First-principles data

K2PtI6 (P21/c) was studied in r²SCAN+rVV10, where its energy of formation equals -0.88 eV per atom.